Calculated properties

formula  space group  theory  formation energy [eV/atom]
RbCu₃Te₂  C2/m  r2SCAN+rVV10  -0.39